When gaseous IrBr (name: iridium monobromide) is calculated with ωB97M-V without VV10//ωB97X-D3(BJ), the total dipole moment is 3.26 D.
When gaseous Co(MeCp)H (name: hydrido(methylcyclopentadienyl)cobalt) is calculated with ωB97M-V without VV10//ωB97X-D3(BJ), the total dipole moment is 1.78 D.
We ran PBE0-D3(BJ) on gaseous GaMe3(NH2Me) and found that its permanent dipole moment is 4.32 D, its energy of the highest-lying occupied molecular orbital is -6.71 eV, its computed energy difference between the LUMO and the HOMO is 6.13 eV, its zero-point energy (ZPE) is 457.6 kJ mol⁻¹, its standard entropy S° at 298 K is 445 J/(mol K) and its harmonic wavenumber of the strongest infrared band is 999 cm^-1.
We ran ωB97M-V without VV10//ωB97X-D3(BJ) on gaseous Co(O)H2 (name: dihydridooxocobalt) (remark: a species has a lower, rearranged form) and found that its total dipole moment is 3.24 D.
We ran PBE0-D3(BJ) on gaseous TeHCl and found that its permanent dipole moment is 1.75 D, its energy of the highest-lying occupied molecular orbital is -6.65 eV, its computed energy difference between the LUMO and the HOMO is 4.06 eV, its zero-point energy (ZPE) is 19.1 kJ mol⁻¹, its standard entropy S° at 298 K is 273 J/(mol K) and its harmonic wavenumber of the strongest infrared band is 2141 cm^-1.
We ran ωB97M-V without VV10//ωB97X-D3(BJ) on gaseous SnF3I (name: trifluoroiodotin) and found that its total dipole moment is 3.25 D.
We ran ωB97M-V without VV10//ωB97X-D3(BJ) on gaseous Ta(CF3)F4 (name: tetrafluoro(trifluoromethyl)tantalum) and found that its total dipole moment is 0.74 D.
We ran ωB97M-V without VV10//ωB97X-D3(BJ) on gaseous InH2(NHMe) (name: dihydrido(methylamido)indium) and found that its total dipole moment is 0.36 D.
We ran ωB97M-V without VV10//ωB97X-D3(BJ) on gaseous MnH(CO)2 (name: dicarbonylhydridomanganese) (remark: a ground state's spin is unsure) and found that its total dipole moment is 2.51 D.
We ran ωB97M-V without VV10//ωB97X-D3(BJ) on gaseous CoI(CO) (name: carbonyliodocobalt) and found that its total dipole moment is 4.16 D.
When gaseous InF3 (name: indium trifluoride) is calculated with ωB97M-V without VV10//ωB97X-D3(BJ), the total dipole moment is 0.03 D.
We ran scalar-relativistic r2SCAN on a two-atom system of uncharged O and Nb in free space (lowest state found, a positive value means Nb is the positive end of the dipole) and found that its μ at 0.15 Å separation is -1.16 D, its μ at 0.2 Å separation is 2.36 D, its μ at 0.25 Å separation is 0.46 D, its μ at 0.3 Å separation is 0.70 D, its μ at 0.35 Å separation is 1.02 D and its μ at 0.4 Å separation is 1.28 D.
When a two-atom system of uncharged Cd and Sb in free space (lowest state found, a positive value means Sb is the positive end of the dipole) is calculated with scalar-relativistic r2SCAN, the μ at 2.4 Å separation is -3.25 D, the μ at 2.6 Å separation is -0.15 D and the μ at 2.8 Å separation is -0.39 D.
We ran ωB97M-V without VV10//ωB97X-D3(BJ) on gaseous RhS2 (name: rhodium disulfide) (remark: a ground state's spin is unsure; a species has a lower, rearranged form) and found that its total dipole moment is 2.52 D.
We ran ωB97X-D3(BJ) on gaseous RuH(SiH3)(CH3)Cp(CO) and found that its permanent dipole moment is 3.50 D.
We ran ωB97M-V without VV10//ωB97X-D3(BJ) on gaseous Ag(PMe3) (name: (trimethylphosphine)silver) and found that its total dipole moment is 5.89 D.